defect chalcopyrite HgGa2Te4 [No. 82] by r²SCAN+rVV10 → volume 31.8 Å³/atom
monoclinic SiSe2 [No. 14], (100) surface by r²SCAN+D4 → surface energy 0.12 J/m2
rhombohedral PbBi2Se4 [No. 166] by r²SCAN+rVV10 → net magnetic moment 0.00 μB/atom
rhombohedral BaCu2Ga [No. 166] by isotropic Eliashberg theory in r²SCAN → superconducting temperature by isotropic Eliashberg theory in r2SCAN 0.9 K
hexagonal NaCrO2 [No. 194] by r²SCAN+U → formation energy -2.26 eV/atom; vs observed: NaCrO2 (R-3m): formation enthalpy = -208.9 kcal/mol, or -2.265 eV/atom (298 K)
monoclinic Ta3Ni7 [No. 12] by r²SCAN+rVV10 → formation energy -0.31 eV/atom
Ca3(BO3)2 [Pnnm], temperature: 300 by r2SCAN meta-GGA → lattice thermal conductivity in its best direction at 300 K by the Boltzmann equation in r2SCAN 7.91 W/(m K), mean lattice thermal conductivity with one isotope of each element at 300 K by the Boltzmann equation in r2SCAN 7.28 W/(m K), share of the heat-carrying phonons' scattering that is by four-phonon collisions at 300 K by the Boltzmann equation in r2SCAN 6.0 %, free path beyond which half of the heat is carried at 300 K by the Boltzmann equation in r2SCAN 31.0 nm, lattice thermal conductivity along a at 300 K by the Boltzmann equation in r2SCAN 6.85 W/(m K), lattice thermal conductivity along b at 300 K by the Boltzmann equation in r2SCAN 7.91 W/(m K)
triclinic CaAl2Ge2O8 [No. 2] by r²SCAN+rVV10 → formation energy -2.69 eV/atom